Computed values

Formula, Space group, System, Functional, Result
BiBa4Se2, I41/amd, -, DFT-r2SCAN, unit-cell edge length a 10.68 Å; lattice constant c 10.47 Å
Ag2Al2Se3Te, C2, "Co substituting for Al, 25% Co", DFT-r2SCAN, unit-cell edge length a 12.70 Å; lattice constant b 5.994 Å; lattice constant c 6.058 Å; average bond length at the dopant site (4 nearest neighbors) 2.419 Å; per-atom volume change ΔV/V0 -1.522 %
Pd10CdGaAs2, Pmmm, -, DFT-r2SCAN, unit-cell edge length a 3.981 Å; lattice constant b 6.984 Å; lattice constant c 7.971 Å
LiRbCl2, P4/nmm, "Br atom occupying a Cl lattice site (BrCl) (4-fold site), 12.5% Br", DFT-HSE06, unit-cell edge length a 4.843 Å; lattice constant c 9.293 Å; average bond length at the dopant site (4 nearest neighbors) 2.632 Å; per-atom volume change ΔV/V0 2.797 %
La2Pt3AgSn4, P-4m2, -, DFT-r2SCAN, unit-cell edge length a 4.619 Å; lattice constant c 10.81 Å
TiMo2NbSe8, Pmm2, -, r2SCAN+rVV10, unit-cell edge length a 3.380 Å; lattice constant b 12.87 Å; lattice constant c 5.893 Å
Zr4MgTi11Ru8, I4mm, -, DFT-r2SCAN, unit-cell edge length a 6.174 Å; lattice constant c 20.56 Å
Co2NiCu3, P3m1, "Ga substituting for Ni (next to 6 Cu and 6 Ni), 16.7% Ga", DFT-PBEsol, unit-cell edge length a 2.473 Å; lattice constant c 24.77 Å; average bond length at the dopant site (12 nearest neighbors) 2.511 Å; per-atom volume change ΔV/V0 0.835 %